Calculated properties

Q: What does MACE-MPA-0 (machine-learned potential) give for Ga<sub>2</sub>GeSiO<sub>7</sub> [Cm] (remark: without LO-TO splitting)?
A: The top zone-centre optical mode is 1000 cm⁻¹.

Q: What does optB86b-vdW give for InB2P3 [P-6m2]?
A: The calculated E<sub>g</sub> is 0.00 eV.